Computed values

bare Ru(0001) slab, surface Ru atom (bonded to 9 Ru, and to N of the adsorbate; 0.1 Å above the adsorbate-free surface's top heavy atom; one of 2 alike) beside intact adsorbed Ti(NMe2)4, coverage 0.99 per nm² / r2SCAN on r2SCAN+rVV10 geometries / ground-state Bader charge of Ru 0.02 e / q_Bader(Ru) with the core hole (hole charge included) -0.25 e